Relaxed structures from a DFT study of a regular Si-O bond near the interface of amorphous Y2O3 on amorphous SiO2

They can include metastable forms and reference structures, such as a clean host or a free molecule. Learned potentials proposed many of the starting structures, and made any amorphous part.

A reaction's end (H2O130Si35Y40), relaxed in HSE06:
207
Lattice="11 0 0 0 11 0 0 0 24.2653" pbc="T T T"
Si 1.236 5.853 0.158
O 10.406 2.249 0.509
O 10.761 5.255 0.503
Y 9.018 6.648 0.508
Y 7.268 9.597 0.491
Si 4.281 0.885 0.594
O 1.291 7.392 0.69
O 6.939 7.49 0.685
O 8.695 0.231 0.92
O 5.696 0.287 1.02
O 2.357 5.094 1.041
Y 5.115 6.645 1.22
O 5.503 4.538 1.259
O 9.116 8.552 1.465
O 3.294 1.581 1.706
O 7.966 3.062 1.747
O 3.812 8.342 1.718
O 0.816 0.062 1.865
Y 3.744 3.728 2.15
Y 10.094 3.883 2.159
O 8.649 5.776 2.444
Y 7.125 1.061 2.64
O 6.781 9.613 2.593
Y 10.158 9.975 2.735
Y 2.069 7.084 2.833
O 5.545 2.659 3.129
Y 7.604 7.731 3.204
Y 6.935 4.383 3.308
O 5.892 6.391 3.336
Y 1.863 1.08 3.44
O 0.42 2.84 3.523
O 3.276 5.23 3.657
O 0.72 8.619 3.72
Y 4.821 9.452 3.741
O 8.904 0.509 3.792
O 0.498 5.745 3.796
O 9.041 8.793 4.426
O 6.112 0.376 4.506
O 3.348 7.951 4.489
O 3.322 10.799 4.487
O 8.561 3.635 4.714
O 2.91 2.579 4.826
Y 10.403 7.201 4.943
Y 1.627 4.364 5.029
Y 9.958 1.943 5.1
O 0.685 0.37 5.202
Y 5.012 2.132 5.172
Y 4.525 6.198 5.188
O 6.284 8.395 5.234
O 5.871 4.301 5.44
Y 1.915 9.387 5.433
Y 7.722 10.321 5.44
O 9.019 6.352 6.383
O 0.43 3.016 6.548
O 2.872 5.514 6.514
O 8.749 0.891 6.589
O 0.617 7.875 6.6
Y 2.061 1.472 6.739
Y 7.758 4.596 6.656
O 4.215 1.508 7.175
O 4.075 8.291 7.411
O 6.408 10.456 7.442
Y 6.286 8.12 7.464
O 2.013 10.434 7.516
O 6.624 6.027 8.012
Y 2.254 7.085 7.953
Y 9.891 6.821 8.335
Y 10.906 10.131 8.338
Y 7.628 1.065 8.374
O 8.853 8.991 8.429
Y 4.274 10.365 8.371
O 6.624 3.098 8.509
O 9.053 4.564 8.571
Y 10.892 3.311 8.652
O 0.761 5.432 8.733
Y 4.362 2.926 8.795
O 2.108 2.212 8.939
O 9.842 1.303 9.09
O 0.47 8.245 9.165
O 5.812 8.853 9.55
Y 7.206 4.945 9.797
O 4.713 1.189 9.946
O 8.561 6.88 10.321
O 2.684 7.116 10.277
O 0.644 10.738 10.349
Y 7.767 9.08 10.358
O 3.183 9.861 10.36
O 7.667 0.271 10.511
O 3.52 4.309 10.453
Y 1.551 5.327 10.688
Y 2.499 0.898 10.803
O 0.136 3.508 10.935
O 5.476 6.128 10.993
Y 4.496 8.165 11.121
Y 1.251 8.719 11.066
Y 9.845 0.798 11.162
O 5.771 3.663 11.421
Si 4.646 4.846 11.5
O 10.921 6.59 11.534
Y 6.123 1.458 11.633
Si 9.339 6.439 11.682
O 9.74 9.511 11.673
O 8.702 4.935 11.866
O 8.228 2.334 12.111
O 0.83 1.526 12.389
O 6.365 9.132 12.41
Si 0.465 3.072 12.463
O 4.088 0.964 12.621
O 3.03 8.427 12.823
Si 8.691 3.646 12.894
O 1.659 4.094 12.911
O 3.805 5.332 12.883
O 8.835 7.388 12.921
Si 9.502 8.863 13.128
O 10.2 3.396 13.42
H 5.576 3.322 13.649
Si 2.472 5.185 13.812
O 10.965 8.652 13.802
Si 6.847 9.738 13.823
O 6.192 0.285 13.912
O 8.488 9.869 13.891
O 1.442 6.441 14.002
Si 4.523 0.476 14.077
H 5.048 3.062 14.1
O 7.77 4.079 14.131
Si 3.427 8.605 14.358
O 4.079 10.043 14.597
Si 0.856 7.737 14.818
O 4.434 7.452 14.937
O 4.029 1.497 15.223
O 6.823 6.288 15.219
O 6.536 8.893 15.166
O 2.742 4.694 15.314
O 2.111 8.596 15.3
Si 7.367 4.807 15.505
Si 5.879 7.509 15.681
O 0.127 4.217 15.915
O 6.163 3.962 16.146
O 0.001 7.435 16.142
Si 1.672 4.172 16.417
O 8.649 4.81 16.498
O 1.984 2.614 16.584
Si 3.332 1.756 16.657
O 9.41 2.295 16.837
Si 9.883 3.838 16.887
O 6.912 1.695 17.337
O 5.768 7.451 17.311
O 2.831 0.417 17.385
Si 5.95 3.015 17.42
O 4.403 2.616 17.498
O 9.139 8.518 17.607
Si 10.615 7.878 17.65
O 1.745 5.046 17.782
Si 8.435 1.572 17.916
O 4.195 9.342 17.956
O 6.825 9.676 18.088
O 8.958 0.076 18.158
O 10.421 4.046 18.408
Si 5.591 8.674 18.368
O 0.592 8.918 18.418
O 10.635 6.559 18.547
Si 8.369 9.621 18.494
Si 3.466 10.614 18.616
O 6.373 3.847 18.739
Si 0.467 5.208 18.798
O 4.545 0.6 19.293
O 8.437 2.34 19.343
O 2.44 10.096 19.741
Si 1.13 9.178 19.932
Si 7.215 3.196 19.965
O 5.598 8.447 19.973
O 8.503 9.21 20.062
O 0.956 5.197 20.318
Si 5.04 1.109 20.738
O 6.217 2.205 20.738
O 1.381 7.786 20.732
O 0.072 10.041 20.808
O 7.76 4.361 20.908
O 3.322 6.062 21.056
Si 1.735 6.276 21.243
O 8.407 6.867 21.366
Si 5.484 9.187 21.442
O 5.655 10.802 21.422
O 3.789 1.799 21.472
Si 8.326 8.473 21.471
O 5.899 6.092 21.668
Si 7.441 5.639 21.835
Si 4.402 5.794 22.233
O 4.217 8.791 22.244
O 6.933 8.86 22.225
Si 10.711 10.022 22.393
O 4.429 4.177 22.505
O 9.466 8.941 22.548
Si 3.666 2.766 22.77
O 1.33 6.014 22.775
O 10.213 0.463 22.973
O 8.057 1.954 23.298
O 1.014 9.766 23.256
O 2.224 2.703 23.375
O 7.772 5.242 23.358
O 4.048 6.584 23.569
O 4.754 2.17 23.895
Y 2.878 8.705 23.95
Si 9.262 1.324 24.102
O 3.306 10.889 24.089
Y 1.229 0.93 24.232
Y 6.794 3.403 24.169

A reaction's end (H2O130Si35Y40), relaxed in HSE06:
207
Lattice="11 0 0 0 11 0 0 0 24.2653" pbc="T T T"
Y 1.248 0.931 0.012
Si 1.254 5.862 0.204
O 10.792 5.236 0.547
Y 9.045 6.63 0.524
Y 7.309 9.613 0.504
Si 4.323 0.892 0.574
O 10.452 2.255 0.599
O 1.282 7.395 0.749
O 6.967 7.491 0.712
O 5.751 0.325 0.999
O 8.715 0.251 0.963
O 2.415 5.131 1.069
Y 5.122 6.627 1.168
O 5.532 4.518 1.257
O 9.146 8.552 1.434
O 3.354 1.582 1.703
O 7.997 3.081 1.737
O 3.837 8.322 1.718
O 0.889 0.018 1.895
Y 3.806 3.705 2.206
Y 10.169 3.896 2.276
O 8.706 5.804 2.507
O 6.805 9.646 2.613
Y 7.156 1.071 2.686
Y 10.214 9.93 2.735
Y 2.109 7.006 2.837
O 5.59 2.665 3.199
Y 7.592 7.721 3.166
Y 6.966 4.4 3.277
O 5.872 6.403 3.267
Y 1.97 1.042 3.449
O 0.495 2.762 3.58
O 3.3 5.19 3.692
O 0.507 5.587 3.739
O 0.716 8.505 3.7
Y 4.827 9.395 3.733
O 8.948 0.455 3.807
O 9.078 8.716 4.377
O 3.357 7.901 4.479
O 3.327 10.681 4.47
O 6.191 0.407 4.587
O 8.62 3.518 4.687
O 3.034 2.529 4.883
Y 10.382 7.057 4.852
Y 10.053 1.822 5.122
Y 1.707 4.292 5.058
O 0.751 0.299 5.154
Y 4.582 6.204 5.186
O 6.324 8.321 5.205
Y 5.209 2.2 5.328
O 5.97 4.426 5.346
Y 1.89 9.302 5.398
Y 7.788 10.209 5.39
O 9.01 6.341 6.377
O 2.982 5.417 6.536
O 0.657 7.627 6.519
O 0.493 2.948 6.563
Y 7.794 4.498 6.606
O 9.124 0.447 6.663
Y 2.142 1.391 6.722
O 4.245 1.321 7.166
Y 6.401 8.014 7.44
O 4.187 8.184 7.371
O 6.513 10.314 7.434
O 2.016 10.339 7.469
O 6.646 2.742 7.67
Y 2.342 7.009 7.911
O 6.644 5.904 8.04
Y 7.757 0.939 8.24
Y 10.043 6.824 8.248
Y 10.878 10.198 8.259
Y 4.34 10.266 8.306
O 8.916 8.897 8.427
O 9.119 4.494 8.553
Y 4.564 2.81 8.726
Y 0.02 3.307 8.665
O 0.88 5.395 8.791
O 2.231 2.183 8.911
O 9.921 1.342 9.087
O 0.558 8.272 9.052
O 5.918 8.653 9.56
Y 7.436 5.087 9.804
O 4.849 1.049 9.855
O 2.807 7.061 10.205
Y 7.862 9.043 10.327
O 3.282 9.803 10.318
O 0.715 10.76 10.296
O 7.772 0.237 10.44
O 8.74 6.879 10.357
O 6.075 3.443 10.561
O 3.634 4.08 10.608
Y 2.597 0.886 10.742
Y 1.752 5.274 10.742
Y 1.346 8.723 10.943
O 0.24 3.499 10.975
Y 9.946 0.821 11.137
Y 4.57 8.037 11.107
O 5.602 5.912 11.189
Si 5.004 4.428 11.399
Y 6.242 1.353 11.519
O 0.108 6.61 11.537
O 9.797 9.55 11.632
Si 9.531 6.457 11.725
O 8.88 4.959 11.938
O 8.24 2.362 12.1
O 0.962 1.514 12.391
O 6.379 9.131 12.398
O 4.181 1.039 12.543
Si 0.533 3.041 12.503
H 5.059 3.893 12.778
O 3.007 8.48 12.776
Si 8.756 3.634 12.918
O 9.002 7.43 12.938
O 1.617 4.146 13.043
Si 9.557 8.957 13.105
O 3.41 5.78 13.173
O 10.235 3.263 13.456
H 4.033 6.319 13.694
Si 6.862 9.764 13.797
O 8.49 9.931 13.832
O 6.21 0.304 13.887
O 10.984 8.908 13.859
Si 4.55 0.551 14.015
Si 2.106 5.335 14.026
O 7.795 4.097 14.119
O 0.974 6.476 14.173
Si 3.39 8.695 14.302
O 4.02 10.139 14.545
O 4.465 7.545 14.828
Si 0.726 7.905 14.895
O 4.071 1.59 15.151
O 6.754 6.3 15.187
O 6.569 8.938 15.161
O 2.127 8.559 15.301
Si 7.302 4.814 15.471
O 2.522 4.906 15.51
Si 5.88 7.568 15.659
O 6.083 3.94 16.049
O 0.005 4.252 16.07
O 10.837 7.732 16.202
O 1.922 2.595 16.436
Si 1.549 4.143 16.548
O 8.516 4.849 16.545
Si 3.302 1.787 16.561
O 9.305 2.338 16.892
Si 9.733 3.888 17
O 2.827 0.432 17.284
O 6.807 1.701 17.309
O 5.699 7.513 17.277
O 4.307 2.68 17.45
Si 5.866 3.039 17.363
Si 10.496 7.963 17.747
O 8.971 8.467 17.796
Si 8.316 1.573 17.923
O 1.654 4.826 18.007
O 4.09 9.351 17.999
O 8.865 0.082 18.135
O 6.708 9.738 18.129
Si 5.5 8.7 18.383
O 10.2 4.114 18.541
O 10.671 6.585 18.517
O 0.44 9.024 18.505
Si 8.242 9.668 18.575
Si 3.384 10.673 18.586
O 6.309 3.877 18.674
Si 0.344 5.19 18.916
O 4.445 0.679 19.26
O 8.298 2.309 19.362
O 2.334 10.206 19.713
Si 7.11 3.24 19.94
O 5.538 8.436 19.981
Si 1.062 9.253 19.985
O 8.375 9.366 20.163
O 0.787 5.263 20.446
Si 4.945 1.152 20.717
O 6.086 2.291 20.735
O 1.35 7.844 20.743
O 7.693 4.415 20.852
O 0.013 10.079 20.893
O 3.246 6.068 21.037
Si 1.674 6.333 21.281
O 5.591 10.831 21.349
O 8.33 6.945 21.355
Si 5.391 9.219 21.433
O 3.694 1.803 21.486
Si 8.225 8.546 21.529
O 5.843 6.107 21.641
Si 7.391 5.681 21.811
Si 4.346 5.808 22.202
O 4.092 8.846 22.191
O 6.815 8.892 22.274
O 4.366 4.198 22.489
Si 10.664 10.04 22.475
O 9.362 9.009 22.616
Si 3.634 2.781 22.784
O 1.325 6.089 22.827
O 10.239 0.499 23.047
O 8.119 1.982 23.316
O 7.752 5.271 23.324
O 0.967 9.734 23.32
O 2.215 2.724 23.44
O 4.029 6.625 23.531
O 4.769 2.175 23.856
Y 2.854 8.711 23.979
O 3.333 10.888 24.096
Si 9.294 1.363 24.175
Y 6.825 3.399 24.16
